Within HSE, Al on Si's site next to In on Si's site in diamond cubic Si [Fd-3m] (net spin 0 μB at charge 0 and 1 μB at charge -1) is found to have an offset ΔQ of the potential energy curve minima for charge states 0 and -1 of 1.98 amu^½ Å and a largest single-atom relaxation between charge states 0 and -1 of 0.18 Å. Within DD-r2SCAN, Mg on Hf's site next to Ti on Hf's site in monoclinic HfO2 [P21/c] (net spin 1 μB at charge -1 and 0 μB at charge -2) (remark: one charge is never the lowest (negative U)) is found to have an offset ΔQ of the potential energy curve minima for charge states -1 and -2 of 3.28 amu^½ Å and a largest single-atom relaxation between charge states -1 and -2 of 0.17 Å. Co on the Y site (Co_Y) in cubic Y2O3 [#206] (6-fold O-coordinated Y site, mean distance 2.28 Å, total magnetic moment 3 μB for q = -1 and 2 μB for q = -2, metastable configuration for q = -1) was studied in HSE, where its offset ΔQ of the potential energy curve minima for charge states -1 and -2 equals 6.84 amu^½ Å and its largest single-atom relaxation between charge states -1 and -2 equals 0.82 Å. A substitutional Re atom (Re_C) in C [#227] (net spin moment: 1 μB for charge 0, 0 μB for charge -1) was studied in r²SCAN, where its offset ΔQ of the potential energy curve minima for charge states 0 and -1 equals 0.18 amu^½ Å and its largest single-atom relaxation between charge states 0 and -1 equals 0.01 Å. Within HSE, a Mg–Ti defect pair (Mg_Si–Ti_Si) in 4H-SiC (Si(k) and Si(k) sites, total magnetization 2 μ_B (q = 0) and 1 μ_B (q = -1)) (remark: the spin is unsure) is found to have an offset ΔQ of the potential energy curve minima for charge states 0 and -1 of 0.72 amu^½ Å and a largest single-atom relaxation between charge states 0 and -1 of 0.06 Å. A C–C defect pair (C_Si–C_Si) in beta-Si3N4 [#176] (total magnetic moment 1 μB for q = -1 and 0 μB for q = -2, metastable configuration at q = -2) was studied in HSE (remark: one charge is never the lowest (negative U)), where its offset ΔQ of the potential energy curve minima for charge states -1 and -2 equals 1.47 amu^½ Å and its largest single-atom relaxation between charge states -1 and -2 equals 0.25 Å. Within DD-r2SCAN, a Zr–Zr defect pair (Zr_Si–Zr_Si) in low quartz (SiO2) (total magnetic moment 0 μB for q = 0 and 1 μB for q = -1, metastable configuration at q = 0) (remark: the same atoms are lower as another defect; the pair isn't bound at some charges) is found to have an offset ΔQ of the potential energy curve minima for charge states 0 and -1 of 4.93 amu^½ Å and a largest single-atom relaxation between charge states 0 and -1 of 0.54 Å. Within DD-r2SCAN, Cr on the La site (Cr_La) in hexagonal La2O3 [#164] (net spin moment: 2 μB for charge +1, 3 μB for charge 0) is found to have an offset ΔQ of the potential energy curve minima for charge states +1 and 0 of 2.84 amu^½ Å and a largest single-atom relaxation between charge states +1 and 0 of 0.24 Å. Within DD-r2SCAN, a Fe interstitial (Fe_i) in α-Al2O3 [#167] (total magnetic moment 0 μB for q = +2 and 1 μB for q = +1, metastable configuration at q = +1) (remark: the spin is unsure; a lower electronic state was found) is found to have an offset ΔQ of the potential energy curve minima for charge states +2 and +1 of 1.36 amu^½ Å and a largest single-atom relaxation between charge states +2 and +1 of 0.15 Å. A N–vacancy defect pair (N_O–V_O) in β-Ga2O3 [#12] (O sites: CN = 4 to Ga, d_avg = 2.01 Å, and CN = 3 to Ga, d_avg = 1.87 Å, M = 0 μB (q = +3), 1 μB (q = +2)) was studied in r²SCAN (remark: the pair isn't bound at some charges; one charge would lose its carrier to a band), where its offset ΔQ of the potential energy curve minima for charge states +3 and +2 equals 4.05 amu^½ Å and its largest single-atom relaxation between charge states +3 and +2 equals 0.57 Å. Within HISS, Sn on Hf's site in HfSiO4 [I41/amd] (net spin 1 μB at charge -1 and 0 μB at charge -2) (remark: one charge is never the lowest (negative U)) is found to have an offset ΔQ of the potential energy curve minima for charge states -1 and -2 of 2.22 amu^½ Å and a largest single-atom relaxation between charge states -1 and -2 of 0.13 Å. Within HSE, V_N near the Si3N4/Si(111) interface (z = 1.2 Å into a-Si3N4 (z = 0 at interface 1), bonding neighbors: 3 Si) (remark: one site in one model; one charge is only metastable; the defect moves or rebonds away from this site; this method missed its lab check; includes rebonding) is found to have a total mass-weighted displacement, +1/0 of 9.4 amu^½ Å. Within DD-r2SCAN, Ca on In's site in bixbyite In2O3 [Ia-3] (on the In site with 6 O neighbours at a mean 2.18 Å, net spin 2 μB at charge +1 and 1 μB at charge 0) (remark: the same atoms are lower as another defect) is found to have an offset ΔQ of the potential energy curve minima for charge states +1 and 0 of 3.38 amu^½ Å and a largest single-atom relaxation between charge states +1 and 0 of 0.27 Å. Ni on Zr's site in monoclinic ZrO2 [P21/c] (net spin 2 μB at charge -2 and 1 μB at charge -3) was studied in HISS, where its offset ΔQ of the potential energy curve minima for charge states -2 and -3 equals 7.45 amu^½ Å and its largest single-atom relaxation between charge states -2 and -3 equals 0.90 Å. interstitial oxygen near the interfaces of a HfO2/SiO2 bilayer dielectric on Si(110) (1.6 Å into the amorphous HfO2 from interface 3, the second interface of SiO2 with HfO2, bonded to 2 Hf + 1 O at charge 0, bonded to 3 Hf at charge -2) was studied in HSE (remark: one site in one model; a metastable level; its depth differs with its charge; this method missed its lab check; includes rebonding), where its total mass-weighted displacement, 0/-1 equals 13.4 amu^½ Å. Within HSE, interstitial hydrogen near the Si(001)/SiO2 interface (model 2) (interface 1, 0.1 Å deep in Si, 2 bonded Si neighbours when charged +1, 1 when charged -1) (remark: one site in one model; includes a wider rearrangement of the stack; its rebonding leaves an atom further out short of a bond; its depth differs with its charge; this method missed its lab check; includes rebonding) is found to have a total mass-weighted displacement, +1/-1 of 14.1 amu^½ Å. Ru on the Ti site (Ru_Ti) in rutile (TiO2) (net spin moment: 1 μB for charge -1, 0 μB for charge -2) was studied in r²SCAN (remark: depends on the cell's size), where its offset ΔQ of the potential energy curve minima for charge states -1 and -2 equals 1.54 amu^½ Å and its largest single-atom relaxation between charge states -1 and -2 equals 0.07 Å. A Sb monovacancy (V_Sb) in zinc-blende GaSb [#216] (net spin moment: 1 μB for charge 0, 0 μB for charge -1) was studied in HSE (remark: one charge is never the lowest (negative U); the same atoms are lower as another defect), where its offset ΔQ of the potential energy curve minima for charge states 0 and -1 equals 18.00 amu^½ Å and its largest single-atom relaxation between charge states 0 and -1 equals 1.11 Å.